Calculated properties

We ran rev-vdW-DF2 on the band of the C-O stretch of CO bonded to Ru (the lower in wavenumber of 2 such; one mode per cell) at the reacting site after the step O-H* + RuCpEt(CO)2 → O-Ru(C5H5)(CO)2* + C2H6 on α-cristobalite SiO2(101) with 4.9 single silanols per nm² (1.6 nm² cell) (remark: such values missed their lab check in r2SCAN+rVV10; the product may have lower forms) and found that its wave number (harmonic) is 1978 cm⁻¹.